DFT results

We ran GGA-PBEsol on the band of the bend of OH bonded to Si (mixed with the Si-O stretch of OH bonded to Si; 2 modes per cell) at the reacting site before the step O-SiMe3* + MgCp2 → O-Mg(C5H5)* + Si(C5H5)Me3 (earlier: SiMe3(NMe2) binds at O-H and loses NMe2 as HNMe2) on α-cristobalite SiO₂(101) surface with 4.9 single silanol groups per nm² (in-plane cell area of 1.6 nm²) (remark: not checked against measurements) and found that its IR intensity per cell with the field normal to the surface is 200 km/mol.